{"compound": "hydroxylated monoclinic HfO2(-111) surface (2.3 terminal OH/nm², 2.3 bridging OH/nm²)", "system": "O atom (in C4H11O3Si; bonded to C and Si, and to Hf of the surface; one of 2 alike) of the adsorbed product of the step O-Si(OEt)3* + H2O → O-Si(OH)(OEt)2* + EtOH (earlier: Si(OEt)4 binds at O-H and loses OEt as EtOH), coverage = 0.76/nm2", "method": "r2SCAN ΔSCF on r2SCAN+rVV10 geometries", "remark": "not checked against measurements; the product may have lower forms", "O 1s core-level shift relative to O bonded to C and Si in gas-phase TEOS [eV]": -0.31, "initial-state part of the O 1s shift (relative to O bonded to C and Si in gaseous Si(OEt)4) [eV]": 1.12, "final-state (screening) part of the O 1s shift (relative to O bonded to C and Si in gaseous Si(OEt)4) [eV]": -1.43}